Calculations on Cu<sub>2</sub>CdSnTe<sub>2</sub>S<sub>2</sub> (Fmm2, #42) with DFT (r2SCAN) yield an e-ph coupling parameter for 0.05 doped holes per atom using the r²SCAN functional of 0.139, an ω<sub>log</sub> (r2SCAN, 0.05 holes/atom) of 9.5 meV, a superconducting critical temperature T<sub>c</sub> at a hole doping of 0.05 per atom (anisotropic theory, r2SCAN) of 0.0 K and a SC transition temperature (r2SCAN, hole-doped, 0.05 h⁺/atom) of 0.0 K. Calculations on Ag<sub>2</sub>S<sub>3</sub> (Fdd2, #43) with DFT (r2SCAN) yield an e-ph coupling parameter for 0.05 doped holes per atom using the r²SCAN functional of 0.461, an ω<sub>log</sub> (r2SCAN, 0.05 holes/atom) of 6.9 meV, a superconducting critical temperature T<sub>c</sub> at a hole doping of 0.05 per atom (anisotropic theory, r2SCAN) of 0.5 K and a SC transition temperature (r2SCAN, hole-doped, 0.05 h⁺/atom) of 0.5 K. Calculations on lithium aluminum ditelluride (I-42d, #122) with DFT (r2SCAN) yield an e-ph coupling parameter for 0.05 doped holes per atom using the r²SCAN functional of 0.468, an ω<sub>log</sub> (r2SCAN, 0.05 holes/atom) of 10.2 meV, a superconducting critical temperature T<sub>c</sub> at a hole doping of 0.05 per atom (anisotropic theory, r2SCAN) of 0.8 K and a SC transition temperature (r2SCAN, hole-doped, 0.05 h⁺/atom) of 0.8 K. Calculations on tetragonal Rb2HgSnTe4 (I-42m) with DFT (r2SCAN) yield an e-ph coupling parameter for 0.05 doped holes per atom using the r²SCAN functional of 0.244, an ω<sub>log</sub> (r2SCAN, 0.05 holes/atom) of 5.4 meV, a superconducting critical temperature T<sub>c</sub> at a hole doping of 0.05 per atom (anisotropic theory, r2SCAN) of 0.0 K and a SC transition temperature (r2SCAN, hole-doped, 0.05 h⁺/atom) of 0.0 K. Calculations on Cu<sub>2</sub>In<sub>2</sub>Se<sub>3</sub>S (C2, #5) with DFT (r2SCAN) yield an e-ph coupling parameter for 0.05 doped holes per atom using the r²SCAN functional of 0.114, an ω<sub>log</sub> (r2SCAN, 0.05 holes/atom) of 10.0 meV, a superconducting critical temperature T<sub>c</sub> at a hole doping of 0.05 per atom (anisotropic theory, r2SCAN) of 0.0 K and a SC transition temperature (r2SCAN, hole-doped, 0.05 h⁺/atom) of 0.0 K. Calculations on In<sub>8</sub>As<sub>7</sub>P (F-43m, #216) with DFT (r2SCAN) yield an e-ph coupling parameter for 0.05 doped holes per atom using the r²SCAN functional of 0.196, an ω<sub>log</sub> (r2SCAN, 0.05 holes/atom) of 12.1 meV, a superconducting critical temperature T<sub>c</sub> at a hole doping of 0.05 per atom (anisotropic theory, r2SCAN) of 0.0 K and a SC transition temperature (r2SCAN, hole-doped, 0.05 h⁺/atom) of 0.0 K. With DFT (r2SCAN), we obtain for InSbS (C2/m, #12) an e-ph coupling parameter for 0.05 doped holes per atom using the r²SCAN functional of 0.434, an ω<sub>log</sub> (r2SCAN, 0.05 holes/atom) of 4.6 meV, a superconducting critical temperature T<sub>c</sub> at a hole doping of 0.05 per atom (anisotropic theory, r2SCAN) of 0.5 K and a SC transition temperature (r2SCAN, hole-doped, 0.05 h⁺/atom) of 0.3 K. With DFT (r2SCAN), we obtain for InGa<sub>3</sub>Sb<sub>4</sub> (P-43m, #215) an e-ph coupling parameter for 0.05 doped holes per atom using the r²SCAN functional of 0.211, an ω<sub>log</sub> (r2SCAN, 0.05 holes/atom) of 12.4 meV, a superconducting critical temperature T<sub>c</sub> at a hole doping of 0.05 per atom (anisotropic theory, r2SCAN) of 0.0 K and a SC transition temperature (r2SCAN, hole-doped, 0.05 h⁺/atom) of 0.0 K. Calculations on AlGeSe (R-3m, #166) with DFT (r2SCAN) yield an e-ph coupling parameter for 0.05 doped holes per atom using the r²SCAN functional of 0.415, an ω<sub>log</sub> (r2SCAN, 0.05 holes/atom) of 13.4 meV, a superconducting critical temperature T<sub>c</sub> at a hole doping of 0.05 per atom (anisotropic theory, r2SCAN) of 0.8 K and a SC transition temperature (r2SCAN, hole-doped, 0.05 h⁺/atom) of 0.6 K. Calculations on Cu2In2SeS3 (C2) with DFT (r2SCAN) yield an e-ph coupling parameter for 0.05 doped holes per atom using the r²SCAN functional of 0.116, an ω<sub>log</sub> (r2SCAN, 0.05 holes/atom) of 11.7 meV, a superconducting critical temperature T<sub>c</sub> at a hole doping of 0.05 per atom (anisotropic theory, r2SCAN) of 0.0 K and a SC transition temperature (r2SCAN, hole-doped, 0.05 h⁺/atom) of 0.0 K. Calculations on wurtzite-stannite Cu<sub>2</sub>HgSiSe<sub>4</sub> with DFT (r2SCAN) yield an e-ph coupling parameter for 0.05 doped holes per atom using the r²SCAN functional of 0.158, an ω<sub>log</sub> (r2SCAN, 0.05 holes/atom) of 10.6 meV, a superconducting critical temperature T<sub>c</sub> at a hole doping of 0.05 per atom (anisotropic theory, r2SCAN) of 0.0 K and a SC transition temperature (r2SCAN, hole-doped, 0.05 h⁺/atom) of 0.0 K. With DFT (r2SCAN), we obtain for defect chalcopyrite cadmium gallium telluride an e-ph coupling parameter for 0.05 doped holes per atom using the r²SCAN functional of 0.304, an ω<sub>log</sub> (r2SCAN, 0.05 holes/atom) of 7.8 meV, a superconducting critical temperature T<sub>c</sub> at a hole doping of 0.05 per atom (anisotropic theory, r2SCAN) of 0.0 K and a SC transition temperature (r2SCAN, hole-doped, 0.05 h⁺/atom) of 0.0 K. With DFT (r2SCAN), we obtain for silver aluminium telluride (I-42d, #122) an e-ph coupling parameter for 0.05 doped holes per atom using the r²SCAN functional of 0.251, an ω<sub>log</sub> (r2SCAN, 0.05 holes/atom) of 8.3 meV, a superconducting critical temperature T<sub>c</sub> at a hole doping of 0.05 per atom (anisotropic theory, r2SCAN) of 0.0 K and a SC transition temperature (r2SCAN, hole-doped, 0.05 h⁺/atom) of 0.0 K. Calculations on aluminium monoselenide (R3m, #160) with DFT (r2SCAN) yield an e-ph coupling parameter for 0.05 doped holes per atom using the r²SCAN functional of 0.369, an ω<sub>log</sub> (r2SCAN, 0.05 holes/atom) of 11.6 meV, a superconducting critical temperature T<sub>c</sub> at a hole doping of 0.05 per atom (anisotropic theory, r2SCAN) of 0.3 K and a SC transition temperature (r2SCAN, hole-doped, 0.05 h⁺/atom) of 0.3 K. Calculations on rhombohedral SbSiTe3 (R-3) with DFT (r2SCAN) yield an e-ph coupling parameter for 0.05 doped holes per atom using the r²SCAN functional of 0.19, an ω<sub>log</sub> (r2SCAN, 0.05 holes/atom) of 8.4 meV, a superconducting critical temperature T<sub>c</sub> at a hole doping of 0.05 per atom (anisotropic theory, r2SCAN) of 0.0 K and a SC transition temperature (r2SCAN, hole-doped, 0.05 h⁺/atom) of 0.0 K.